HSE06 gives In2Ga5Sb7 (space group I-4m2) a calculated VBM–CBM gap of 0.5 eV.